First-principles data

- AuVF6 [R-3]: WC (remark: without LO-TO splitting) ω_max(Γ) 604 cm-1
- MgHfPd2 [Cmmm]: PET-MAD-S 1.6 (machine-learned potential) (remark: without LO-TO splitting) ω_max(Γ) 266 cm-1